DFT results

thermal ALD of RuAl on Al-terminated RuAl(100) from Ru(tmm)(CO)3, then Al(C2H5)3 (doses: 10 Pa for 2 s then 100 Pa for 10 s, with 5 s purges, tmm: trimethylenemethane) was studied in a mean-field microkinetic model on r²SCAN+rVV10//rev-vdW-DF2 (worse than guessing on published processes) (remark: this model missed its lab check; growth from the precursor alone may be false; the model has no sink for the precursor's carbon, so any that stays limits growth; no growth of RuAl, with solid C favoured; that may be false, as this functional puts deposition too far uphill; the co-reactant alone keeps depositing its own metal), where its net Al growth per cycle (200 °C) equals 0.00 atoms/nm² and its net Ru growth per cycle (200 °C) equals 0.00 atoms/nm².
the formation of Al(CH3CH(CH2)CH3)* and (Cp)* from Al(CH3CH(CH2)CH3)(Cp)* on RhAl(110) with a terminating layer of Al and Rh atoms was studied in rev-vdW-DF2, where its Al-C distance in the transition state (breaking bond) equals 2.90 Å, its magnitude of the transition state's imaginary frequency (rigid slab) equals 101 cm-1, its net Bader charge on the adsorbate in the transition state equals 0.54 e and its zero-point correction to the forward barrier equals -0.01 eV.